Calculated properties

At the PBEsol level, YZrSb (space group P4/nmm, tetragonal) shows a bulk modulus of 90 GPa.